First-principles data

According to PBEsol on HSE06 geometries, N on O's site next to Ta on Zr's site in monoclinic ZrO2 in P21/c (charge +1, spin 1/2, on the O site with 3 Zr at a mean 2.09 Å, about C1 symmetry, nucleus: O with 1 Ta at 2.20 Å and 3 Zr at 2.20 to 2.30 Å, 2.84 Å from the atom with the most spin) (remark: this charge is never the stable one) has an isotropic ¹⁷O hyperfine coupling a of -6.46 MHz, an axial ¹⁷O hyperfine coupling b (A∥ = a + 2b) of -4.36 MHz, a quadrupole coupling eQVzz/h of ¹⁷O of -1.70 MHz and a net spin on the atom (in its Voronoi cell) of 0.027 electrons.
At the hybrid DFT (HSE06) level, a Sc substitutional on Hf neighboring a Nb substitutional on Hf in monoclinic hafnium oxide (charge +1, spin 1/2, about C1 symmetry, nucleus: O with 3 Hf at 2.03 to 2.16 Å, 2.83 Å from the atom with the most spin) shows an isotropic ¹⁷O hyperfine coupling a of -6.11 MHz, an axial ¹⁷O hyperfine coupling b (A∥ = a + 2b) of -6.84 MHz, a quadrupole coupling eQVzz/h of ¹⁷O of -1.07 MHz, a field-gradient asymmetry η of 0.59, a net spin on the atom (in its Voronoi cell) of 0.038 electrons and a net s spin on the atom (in its PAW sphere) of 0.001 electrons.
According to r²SCAN on HSE06 geometries, an O vacancy neighboring a N substitutional on O in zirconium silicate in I41/amd (charge 0, spin 1/2, about Cs symmetry, nucleus: O with 1 Si at 1.63 Å and 2 Zr at 2.16 to 2.24 Å, 3.54 Å from the atom with the most spin, mean of 2 alike) (remark: this charge is never the stable one; in a test radical the isotropic part was over 25% off the all-electron value) has an isotropic ¹⁷O hyperfine coupling a of -6.99 MHz and an axial ¹⁷O hyperfine coupling b (A∥ = a + 2b) of -2.77 MHz.
According to r²SCAN on HSE06 geometries, Zr on Al's site next to Zr on Al's site in alpha-Al2O3 in R-3c (charge -1, spin 1/2, about Ci symmetry, nucleus: O with 3 Al at 1.82 to 2.11 Å and 1 Zr at 2.15 Å, 2.15 Å from the atom with the most spin, mean of 2 alike) (remark: in a test radical the isotropic part was over 25% off the all-electron value) has an isotropic ¹⁷O hyperfine coupling a of -6.64 MHz and an axial ¹⁷O hyperfine coupling b (A∥ = a + 2b) of -4.04 MHz.
At the DD-PBE0 on HSE06 geometries level, Y on Hf's site next to Y on Hf's site in HfSiO4 in I41/amd (charge 0, spin 1, about C2h symmetry, nucleus: O with 1 Si at 1.68 Å and 2 Y at 2.35 to 2.45 Å, with the most spin, mean of 2 alike) shows an isotropic ¹⁷O hyperfine coupling a of -22.5 MHz, an axial ¹⁷O hyperfine coupling b (A∥ = a + 2b) of -60.2 MHz, a quadrupole coupling eQVzz/h of ¹⁷O of -13.8 MHz and a net spin on the atom (in its Voronoi cell) of 0.801 electrons.
At the PBEsol on HSE06 geometries level, a Bi substitutional on Si in α-quartz silica in P3221 (charge 0, spin 1/2, about C1 symmetry, nucleus: O with 1 Si at 1.61 Å and 1 Bi at 2.02 Å, 3.38 Å from the atom with the most spin) shows an isotropic ¹⁷O hyperfine coupling a of -42.3 MHz, an axial ¹⁷O hyperfine coupling b (A∥ = a + 2b) of -17.9 MHz, a quadrupole coupling eQVzz/h of ¹⁷O of -5.60 MHz and a net spin on the atom (in its Voronoi cell) of 0.105 electrons.
According to PBEsol on HSE06 geometries, a Co substitutional on Hf in HZO in Pc (polar orthorhombic phase, Hf and Zr in alternate (001) planes, charge -3, spin 1, about C1 symmetry, nucleus: O with 1 Hf at 1.98 Å, 1 Zr at 2.04 Å and 1 Co at 2.09 Å, 2.09 Å from the atom with the most spin) has an isotropic ¹⁷O hyperfine coupling a of -14.0 MHz, an axial ¹⁷O hyperfine coupling b (A∥ = a + 2b) of -2.62 MHz, a quadrupole coupling eQVzz/h of ¹⁷O of -2.01 MHz and a net spin on the atom (in its Voronoi cell) of 0.024 electrons.
According to hybrid DFT (HSE06), antisite Zn on the Ga sublattice neighboring a Hf substitutional on In in IGZO in P2/m (Ga and Zn ordered in rows, charge +1, spin 1/2, on the In site with 6 O at a mean 2.19 Å, about Cs symmetry, nucleus: O with 1 Ga at 1.95 Å and 3 In at 2.18 to 2.25 Å, 2.69 Å from the atom with the most spin) has an isotropic ¹⁷O hyperfine coupling a of -3.29 MHz, an axial ¹⁷O hyperfine coupling b (A∥ = a + 2b) of -6.29 MHz, a quadrupole coupling eQVzz/h of ¹⁷O of -1.67 MHz, a field-gradient asymmetry η of 0.50, a net spin on the atom (in its Voronoi cell) of 0.033 electrons and a net s spin on the atom (in its PAW sphere) of 0.001 electrons.
At the PBEsol on HSE06 geometries level, Ga on Ti's site next to interstitial H in rutile TiO2 in P42/mnm (charge -1, spin 1/2, about C1 symmetry, nucleus: O with 3 Ti at 1.86 to 2.04 Å, 2.04 Å from the atom with the most spin) shows an isotropic ¹⁷O hyperfine coupling a of 3.72 MHz, an axial ¹⁷O hyperfine coupling b (A∥ = a + 2b) of -1.76 MHz and a net spin on the atom (in its Voronoi cell) of 0.011 electrons.
According to r²SCAN on HSE06 geometries, a Mg vacancy neighboring a Sc substitutional on Mg in rocksalt magnesium oxide (charge +1, spin 1, about C2v symmetry, nucleus: O with 6 Mg at 2.07 to 2.13 Å, 2.95 Å from the atom with the most spin, mean of 2 alike) (remark: HSE06, which gave the structure, may spread the hole too far; in a test radical the isotropic part was over 25% off the all-electron value) has an isotropic ¹⁷O hyperfine coupling a of -2.04 MHz and an axial ¹⁷O hyperfine coupling b (A∥ = a + 2b) of -3.16 MHz.
According to DD-PBE0 on HSE06 geometries, a Zn substitutional on In neighboring a Ge substitutional on In in bixbyite indium oxide in Ia-3 (charge +1, spin 1/2, on the In site with 6 O at a mean 2.18 Å and the In site with 6 O at a mean 2.19 Å, about C1 symmetry, nucleus: O with 1 Zn at 2.04 Å and 3 In at 2.24 to 2.27 Å, 2.61 Å from the atom with the most spin) (remark: a lower, rearranged state exists) has an isotropic ¹⁷O hyperfine coupling a of -35.5 MHz, an axial ¹⁷O hyperfine coupling b (A∥ = a + 2b) of -34.3 MHz, a quadrupole coupling eQVzz/h of ¹⁷O of -3.59 MHz and a net spin on the atom (in its Voronoi cell) of 0.208 electrons.
At the DD-PBE0 on HSE06 geometries level, a Ni substitutional on Si in sinoite (disilicon dinitride oxide) (charge +1, spin 5/2, about C1 symmetry, nucleus: O with 1 Si at 1.61 Å and 1 Ni at 1.75 Å, 1.75 Å from the atom with the most spin) shows an isotropic ¹⁷O hyperfine coupling a of -14.5 MHz, an axial ¹⁷O hyperfine coupling b (A∥ = a + 2b) of -2.70 MHz, a quadrupole coupling eQVzz/h of ¹⁷O of -3.56 MHz and a net spin on the atom (in its Voronoi cell) of 0.231 electrons.